Simulation summary

formula	system	theory	remark	result
bare (110) face of tungsten	reaction SiH3(NiPr2) → SiH2(NiPr2)* + H* (SiH3(NiPr2) = (diisopropylamino)silane) at a full inhibitor layer of butanethiol (bound by BuSH → C4H9S* + ½ H2; 6.1 per nm²), less one molecule per cell,, surface cell area 1.48 nm²	r2SCAN+rVV10	the reference layer relaxed to a lower form	Si–H distance between the reacting atoms in the transition state 2.01 Å; H–W distance between the reacting atoms in the transition state 1.79 Å
bare (0001) face of ruthenium	reaction SiH(NMe2)3 → Si(NMe2)3* + H* (SiH(NMe2)3 = tris(dimethylamino)silane) at a full inhibitor layer of butanethiol (bound by BuSH → C4H9S* + ½ H2; 5.7 per nm²), less one molecule per cell,, surface cell area 1.57 nm²	r2SCAN+rVV10	-	Si–H distance between the reacting atoms in the transition state 1.59 Å; Si–Ru distance between the reacting atoms in the transition state 3.02 Å; H–Ru distance between the reacting atoms in the transition state 1.80 Å